{"compound": "KAg₂SbSe₄", "space_group": "#121", "system": "(100) plane strained biaxially by +1%", "method": "HISS", "calculated Eg^dir [eV]": 2.296, "E_strain [meV per atom]": 0.461, "average in-plane stress (σxx + σyy)/2 (tensile > 0) [GPa]": 0.254}